Calculated properties

Ca2Pd2Bi in P4/mbm, (100) surface, 3.9 Å film / DFT (r2SCAN) / DOS near EF (about ±0.2 eV): 0.473 states/eV per atom